DFT results

ferroelectric orthorhombic hafnia, N_O center, 3-coordinate O site, mean O–Hf bond length 2.10 Å, spin-only moments 0 μB (charge +3) and 1 μB (charge +2) / HISS + one-dimensional multiphonon theory with HSE06 coupling (remark: it has rearranged away from the named sites; a lower electronic state was found; the carrier changes its orbital on the way; one vibration describes it poorly; such values missed their lab check badly, and real capture can be far faster) / hole capture cross section by direct multiphonon emission at 300 K for the defect in charge state +2 5.1e-20 cm²